Formula; Space group; Case; Method; Remark; Result
Mg at the Ru(0001)/Si-terminated 3C-SiC(111) coincidence interface; -; solute occupying the most compressed Ru site, one per 0.76 nm², surface cells matched 4:3, rotated by 30°, SiC strained 1.4% and 1.4%; r²SCAN; "not checked against measurements; an idealized interface, with no sites tried inside the SiC"; ΔE_seg (bulk Ru substitutional reference, negative = exothermic segregation) 0.12 eV
unpassivated Si(111) surface in the 2×2 adatom–rest-atom structure; -; Cl atom (bonded to Si of the surface) of reacted SiCl4 (split into Cl3Si (on Si) and Cl (on Si)), surface coverage 0.65 nm⁻²; r2SCAN ΔSCF on r2SCAN+rVV10 geometries; "its lab check passed, but had no case like this; the real surface's full reconstruction is left out; other products may be lower"; Cl 2p3/2 core ionization energy (relative to the vacuum level of the surface with no adsorbate, calibrated using one experimental peak) 203.70 eV
BaF2 (bulk); Fm-3m; etch reaction BaF2(s) + TMEDA(g) → BaF2(TMEDA)(g) (TMEDA = tetramethylethylenediamine); ωB97M-V//r2SCAN+rVV10; only r2SCAN+rVV10 has a lab check's verdict; ΔE_overall per atom removed 2.87 eV
Zn2SnO4 (P4122) doped with 3.1×10^21 cm^-3 Mo on Sn sites (25% substitution); -; periodic dopants in charge state q = 0, undoped lattice parameters from r2SCAN, w/o SOC; LAK on r2SCAN geometries; not checked against measurements; "Mo share of the CB edge 16 %; exchange splitting of the conduction band minimum (minority minus majority spin) 0.071 eV"
intermediate in the gas-phase ligand-exchange reaction WO(CH3)Cl3 + Al(CH3)3 → WO(CH3)2Cl2 + Al(CH3)2Cl; -; 2S+1 = 1, both reactant-side and product-side bonds present; ωB97X-D3(BJ); -; "distance between the Al and Cl atoms that become bonded in the reaction 2.26 Å; Mayer bond order for the aluminum–chlorine bond established in the course of the reaction 0.61"
(001)-oriented polar orthorhombic Hf0.5Zr0.5O2 (space group Pca2_1) between short-circuited vanadium-terminated VN(111) electrodes; -; 8 cation planes thick, ordered alloy, rock-salt VN strained to fit the film, abrupt single-domain model, polarization counted from cubic fluorite, polarized from bottom to top, with one O moved from the film's outermost layer into the electrode at the bottom interface, one per 79 Å², neutral cell; r2SCAN+rVV10; "not checked against measurements; an electrode reconstructed; the defect may be spread over several sites"; "distance from the vacancy to the nearest Zr atom after relaxation 2.07 Å; distance from the vacancy to the nearest V atom after relaxation 1.98 Å; distance from the vacancy to the nearest O atom after relaxation 2.66 Å; distance from the vacancy to the nearest N atom after relaxation 2.78 Å; distance from the vacancy to the nearest Hf atom after relaxation 2.90 Å; relaxed distance from the displaced O to its nearest V neighbor 2.01 Å"
m-ZrO2; -; (Ge_Zr–N_O) defect complex, defect charge +4, O site with CN = 3, C1 point symmetry; RPBE at r2SCAN's lattice; -; shortest N–O bond length at the defect 1.302 Å
amorphous HfO2/amorphous In2O3 heterostructure; -; "In atom (bonded to 5 O at 2.08 to 2.15 Å; 3.3 Å from the defect's centre; 1.4 Å into the amorphous In2O3 from the interface) at an O vacancy with 2 La in place of 2 Hf beside it (charge +2; 1.5 Å into the amorphous HfO2 from the interface) in a stack"; r2SCAN ΔSCF on HSE06 geometries; "atoms' shifts narrowly missed their lab check; one small model of the interface; includes a wider rearrangement of the stack"; ΔBE (In 3d, same atom, with defect minus without) 0.27 eV
GaSb; F-43m; recoiling Ga atom, bonded to 4 Sb, 144-atom cell at 0 K, kicked along [-1 -0.72 0.65], 11° from pointing at a bonded neighbour, on a line that passes 0.5 Å from the Sb atom 2.6 Å ahead, one trajectory after a recoil of 15.7 eV; r2SCAN molecular dynamics; the pseudopotentials are a few % off in the closest collision; "potential energy increase ΔU with respect to the ideal lattice after 6.44 fs 1.04 eV; potential energy increase ΔU with respect to the ideal lattice after 8.21 fs 1.85 eV; potential energy increase ΔU with respect to the ideal lattice after 11.93 fs 4.55 eV; potential energy increase ΔU with respect to the ideal lattice after 19.01 fs 10.08 eV; potential energy increase ΔU with respect to the ideal lattice after 28.6 fs 4.50 eV; potential energy increase ΔU with respect to the ideal lattice after 40 fs 2.46 eV"
As-vacancy defect near the interface of pseudomorphically strained In0.5Ga0.5As on InP(001); -; 3.7 Å into the In0.5Ga0.5As from interface 1, at a site bonded to 2 Ga + 2 In, Fermi level at the VBM of In0.5Ga0.5As, against grey As; HISS; "one site in one model; not checked against measurements"; "formation energy, charge state +3 2.51 eV; formation energy, charge state +2 2.74 eV; formation energy, charge state +1 2.39 eV; formation energy, charge state 0 3.39 eV; formation energy, charge state -2 5.76 eV"
amorphous Ga-Zn oxide (Ga:Zn = 1:2); -; "O atom (of a hydroxyl; neighbours Zn at 2.06 Å (which has 4 O), Zn at 2.21 Å (4 O), Zn at 2.30 Å (5 O); H at 0.973 Å; 0.97 Å from the defect) at interstitial H (charge +1; as a hydroxyl; nearest metals Zn at 2.5 Å, Zn at 2.5 Å, Zn at 2.7 Å, Zn at 2.9 Å and Zn at 3.2 Å)"; r2SCAN with half a core hole; "such values missed their lab check; a learned potential made the glass; includes a lasting rearrangement of the glass"; "change in oxygen K-edge X-ray absorption onset energy from that of the same atom without the defect 1.88 eV; O K-edge XAS centroid shift vs. the same atom in the defect-free structure 1.01 eV"
Si-O bond breaking by H3PO4(aq) in SiO2 modeled as a Si(OH)F2-OSiH3 cluster; -; microsolvated with 1 extra H2O, 1 mol·L⁻¹ etchant, associative (via adduct); r2SCAN-D4/SMD//B3LYP-D4; "this method missed its lab check; in ωB97M-V/SMD it lies below a neighboring minimum, so is no barrier from that side"; "relative Gibbs energy of TS1 (Si-O formation, 25 °C, separated reactants taken as zero) 25.7 kJ/mol; relative Gibbs energy of TS2 (hydrogen transfer, 25 °C, separated reactants as zero) 42.9 kJ/mol"
Cd substituting for Ti at the (11-21)[1-100] symmetric tilt grain boundary in hcp Ti; -; one Cd atom per 0.25 nm² of boundary, pulled along its normal at 0 K with the lateral lattice held, 36-site bicrystal 5.1 Å across at its narrowest with boundaries 13 Å apart; RPBE; "not checked against measurements; a lower structure of the boundary may exist; the cell's two boundaries interact; the boundary hardly binds this guest, so it's unlikely to reach this coverage"; theoretical tensile strength change compared with the solute-free boundary -30.4 %
adsorbate-free Cu(111); -; C atom (bonded to 3 H and C) of intact adsorbed RuCpEt(CO)2, surface coverage 1.14 nm⁻²; PBEsol ΔSCF on r2SCAN+rVV10 geometries; not checked against measurements; core-level C 1s binding-energy shift (relative to C bonded to 3 H and C in gaseous RuCpEt(CO)2, after adding the adsorbate-free surface's work function) -0.95 eV
PtAl; P213; free-standing 0.73 nm thick (100) film, 6 atomic layers, both faces Al/Pt-terminated and cut 0.92 Å above the next Al/Pt layer, with 4.2 N atoms/nm² adsorbed in an ordered layer on the top face, 300 K, current along the less conductive in-plane <100> axis; r²SCAN; "not checked against measurements; the adsorbed layer is unstable against desorbing as molecules"; "ballistic Landauer conductance per unit width at μ − E_F = -0.2 eV 2.69 G₀/nm; ballistic Landauer conductance per unit width at μ − E_F = -0.1 eV 2.52 G₀/nm; ballistic Landauer conductance per unit width at μ − E_F = +0.1 eV 3.40 G₀/nm; ballistic Landauer conductance per unit width at μ − E_F = +0.2 eV 2.93 G₀/nm"
adsorbate-free Al(111); -; band of the symmetric C-H stretch of CH3 bonded to N (2 modes per cell) at the reacting site before the step SiMe3* → SiMe2* + Me* (earlier: SiMe3(NMe2) dissociates at its bond to NMe2), 1.1 nm² supercell; r2SCAN+rVV10; such values missed their lab check in r2SCAN+rVV10; "ω_harm (intensity-weighted mean) 2969 cm⁻¹; Morse-estimated fundamental ν_01 2833 cm⁻¹; ω_harm (D in place of H) 2131 cm⁻¹"
monoclinic HfO2; #14; (Nb_Hf–F_i) defect complex, charge -2, spin 1, about C1 symmetry, nucleus: O with 3 Hf at 2.14 to 2.25 Å and 1 Nb at 2.19 Å, 2.19 Å from the atom with the most spin; DD-PBE0 on HSE06 geometries; -; "¹⁷O Fermi contact term 0.76 MHz; axial component of the ¹⁷O hyperfine tensor, (A∥ − A_iso)/2 2.02 MHz; ¹⁷O NQCC 1.02 MHz; N↑ − N↓ in the atom's Voronoi cell 0.065 electrons"
α-cristobalite SiO2(101) with 4.9 single Si-OH groups per nm²; -; "reaction O-La(C5H5)2* + O3 → O-La(C5H5)(C5H5O3)* (oxidant's insertion; following O-H* + LaCp3 → O-La(C5H5)2* + CpH; the grafted La is bonded to two O and two OH of the surface), surface cell area 1.63 nm²"; HSE06-D3(BJ)//r2SCAN+rVV10; "not checked against measurements; one determinant describes ozone poorly; other bonds change too"; "activation barrier from an intermediate 0.86 eV; saddle-point energy relative to the separated reactants 0.05 eV; E_b,rev from an intermediate state 1.05 eV"
Ni(PF3)3* → Ni(PF3)2* + PF3* on Al-terminated Ni2Al3(10-11); -; -; harmonic transition-state theory on optB88-vdW//rev-vdW-DF2; "the same calculation in rev-vdW-DF2 missed its lab check on barriers; an adsorbate has partly split; no saddle was found on the path"; log10 k_b (s⁻¹ per site, unit coverages) at 300 °C -5.3
hexagonal La2O3; P-3m1; C on O's site, net spin 1 μB at charge +3 and 2 μB at charge +2, in a metastable form at charge +3; HISS; "one charge is never the lowest (negative U); such values missed their lab check"; emission FWHM at 0 K for electron capture in charge state +3 0.51 eV
S on O's site near the interface of amorphous HfO2 on monolayer MoS2; -; 0.9 Å into the amorphous HfO2 from interface 2, at a site bonded to 3 Hf; r2SCAN+rVV10; "one site in one model; a metastable level in HSE06; includes a wider rearrangement of the stack; not converged with the cell's size; the same calculation in HSE06 missed its lab check"; (+4/+3) charge transition level above the VBM of monolayer MoS2 1.11 eV
the reaction Hf(NH2)Cp2* → Hf(NH2)(Cp)* + (Cp)* on Hf/N-terminated HfN(100); -; -; harmonic transition-state theory on rev-vdW-DF2; this method missed its lab check on barriers; "log₁₀ of the forward rate constant k_f (s⁻¹) at 200 °C 11.5; log₁₀ of the forward rate constant k_f (s⁻¹) at 300 °C 11.7; log₁₀ of the forward rate constant k_f (s⁻¹) at 400 °C 11.9; log10 k_b (s⁻¹ per site, unit coverages) at 300 °C 7.3"
arsenic vacancy (V_As) in the vicinity of the HfO2/GaAs(110) interface; -; 3.1 Å into the GaAs from interface 1, the upper (110) face of GaAs against HfO2, at a site bonded to 4 Ga, Fermi level at the VBM of GaAs, against grey As; r²SCAN; "one site in one model; the defect moves or rebonds away from this site; not converged with the cell's size; not checked against measurements"; formation energy, charge state -3 4.30 eV
Si–C bond breaking by F⁻ in aqueous solution for SiF3–CH2OH, a cluster model of an unexposed or plasma-treated low-k dielectric film; -; 3 additional explicit water molecules, 1 M etchant, associative mechanism; ωB97M-V/SMD//B3LYP-D4; "this method missed its lab check; the change with temperature is unreliable"; "maximum Gibbs energy rise from the reactants or any minimum to a later transition state at 80 °C 126.6 kJ/mol; log10 of the per-bond transition state theory rate in s⁻¹ at 80 °C in 1 M etchant -5.9"
monoclinic Ga2O3; -; (Fe_Ga–Ge_Ga) defect complex, lowest-energy configuration for each charge state; HSE06; not checked against measurements; "trace of the relaxation volume tensor for q = +1, E_F at the VBM 0.9 Å^3; trace of the relaxation volume tensor for q = +1, E_F at the CBM 8.3 Å^3"
gas-phase dissociative electron attachment e⁻ + NiMe2(tmeda) → NiMe(tmeda) + CH3⁻; -; tmeda: tetramethylethylenediamine; B2GP-PLYP-D3(BJ)//ωB97X-D3(BJ); not checked against measurements; thermochemical threshold E_th(0 K) 1.79 eV
ordered Mg0.5Zn0.5O; #26; Si_Mg, ordered alloy, elemental reference states for all atomic chemical potentials; rev-vdW-DF2 with HSE06 band edges; not checked against measurements; "midgap formation energy -1.53 eV; thermodynamically stable charge state at E_F = E_VBM + E_g/2 2 e"
reaction Mo(PhEt)2* → Mo(cyclo[C(CHCH3)CHCHCHCHCH])(PhEt)* + H* on Mo(321) precovered with 5.4 CO per nm²; -; 1.67 nm² cell, PhEt: ethylbenzene; optB88-vdW//rev-vdW-DF2; "the same calculation in rev-vdW-DF2 missed its lab check on clean surfaces' barriers; an adsorbate's ring lies on the surface, and has nearly left its metal; the barrier may be too low, as DFT didn't follow the whole path"; activation barrier relative to the adsorbed reactant 0.82 eV
atomic C adsorbate on the Ti5Si3 (0001) facet terminated by both Si and Ti; -; 2.1 C/nm², most stable site; BEEF-vdW on rescaled rev-vdW-DF2 geometries; the same calculation in rev-vdW-DF2 missed its lab check on pure metals; adsorption energy of carbon with respect to gaseous CH4 less 2 H2 (negative values are exothermic) 1.06 eV
Ba/Mo co-doped tetragonal HfO2 (P42/nmc) with 6.25% Ba and 6.25% Mo on the cation sites; -; fully relaxed, single Hf28Ba2Mo2O64 SQS; r2SCAN+rVV10; the tetragonal cell is distorted, and is tetragonal only on average; average length of bonds to Mo 1.814 Å
intact Si-O bond near the interface of m-HfO2(001) on amorphous SiO2; -; 0.6 Å into the amorphous SiO2 from interface 1, total charge 0, reaction: Si-O + HF → Si-F + H-O; r2SCAN + harmonic transition-state theory; "one path at one site in one model; the bonds that change differ from those named; an end point may not be fully relaxed; the path dips below its end; only H's modes are counted, with one too many at the saddle; no tunnelling; not checked against measurements"; "reverse H/D kinetic isotope effect at 125 °C 1.4; reverse H/D kinetic isotope effect at 400 °C 1.2"
amorphous In-Zn oxide (In:Zn = 1:2); -; "O atom (of a hydroxyl; neighbours Zn at 1.96 Å (which has 5 O), Zn at 2.02 Å (4 O), Zn at 2.03 Å (4 O); H at 0.968 Å; 0.97 Å from the defect) at interstitial H (charge +1; as a hydroxyl; nearest metals Zn at 2.5 Å, Zn at 2.6 Å, Zn at 2.6 Å, Zn at 2.7 Å and Zn at 2.9 Å)"; HSE06 ΔSCF on r2SCAN geometries; "a learned potential made the glass; without the cell's charged background, about 0.2 eV higher per unit of positive charge"; ΔE_B(O 1s) with respect to the pristine-film O average 1.92 eV